First-principles data

We ran vdW-DF3-opt2 on TaO in Pm-3m and found that its density of states N(E) averaged over approximately EF ± 0.4 eV is 0.329 states/eV per atom.
We ran HSE06 on a neutral Mn vacancy defect (VMn) in MnPd6In in P4/mmm (supercell size: 32 atoms) and found that its density of states N(E) averaged over approximately EF ± 0.4 eV is 0.505 states/eV per atom, its DOS spin polarization near EF is -31.32 %, its total magnetization of the cell is 17.33 μB and its maximum site-projected spin moment is 4.458 μB.
When HfCo8 in I4/mmm is calculated with r2SCAN, the density of states N(E) averaged over approximately EF ± 0.4 eV is 0.815 states/eV per atom, the DOS spin polarization near EF is -68.56 % and the maximum site-projected spin moment is 1.782 μB.
When Si at the Al position (SiAl) (next to 1 Al) in Ca5Al4 in C2/m (on 1 of 16 sublattice sites) is calculated with SG4, the density of states N(E) averaged over approximately EF ± 0.4 eV is 0.717 states/eV per atom.